Computed values

According to r2SCAN, a Fe_Ni center in HfNiP [P-6m2, No. 187] (substituted fraction x = 1/12) has an energy of substitution of 1.28 eV.